Computed values

SnZr2SiO8 [Cmm2]
functional: r²SCAN+rVV10
calculated Eg (direct): 3.330 eV